We ran PBEsol on randomly placed Zn atoms on Ru sites in RuAl (Pm-3m) (6.1 per 100 lattice sites, or 12% of the Ru sites) and found that its typical distance from Zn to the nearest Zn is 3.86 Å, its typical distance from Zn to the nearest Ru is 2.83 Å, its typical distance from Zn to the nearest Al is 2.61 Å, its typical distance from Ru to the nearest Ru is 2.96 Å, its typical distance from Ru to the nearest Al is 2.51 Å and its typical distance from Al to the nearest Al is 2.87 Å.